{"formula": "WNi₄", "sg": "I4/m, No. 87", "xc": "PET-OMAD-S (machine-learned potential)", "remark": "without LO-TO splitting", "maximum zone-center phonon frequency (no LO-TO splitting) [cm-1]": 258}
{"formula": "BeIn₂SnAs₂P₂", "sg": "C2, No. 5", "xc": "r2SCAN", "remark": "without LO-TO splitting", "maximum zone-center phonon frequency (no LO-TO splitting) [cm-1]": 519}
{"formula": "V₆In₂N", "sg": "Fm3̄m, No. 225", "xc": "HSE06", "remark": "without LO-TO splitting", "maximum zone-center phonon frequency (no LO-TO splitting) [cm-1]": 535}
{"formula": "In₅Al₃P₅As₃", "sg": "P3m1, No. 156", "xc": "PBEsol", "remark": "without LO-TO splitting", "maximum zone-center phonon frequency (no LO-TO splitting) [cm-1]": 427}
{"formula": "HfPtPdCu", "sg": "I4̄m2, No. 119", "case": "ε_biax = +2.4% in the (001) plane", "xc": "HSE06", "remark": "without LO-TO splitting", "maximum zone-center phonon frequency (no LO-TO splitting) [cm-1]": 170}
{"formula": "Ga₂Al₄PNAs₄", "sg": "Cm, No. 8", "xc": "r2SCAN", "remark": "without LO-TO splitting", "maximum zone-center phonon frequency (no LO-TO splitting) [cm-1]": 616}
{"formula": "zinc-blende BeS", "case": "ε_biax = -1% in the (111) plane", "xc": "PBEsol", "remark": "without LO-TO splitting", "maximum zone-center phonon frequency (no LO-TO splitting) [cm-1]": 592}
{"formula": "In4Sb3Bi", "sg": "P-43m", "xc": "PBEsol", "remark": "without LO-TO splitting", "maximum zone-center phonon frequency (no LO-TO splitting) [cm-1]": 167}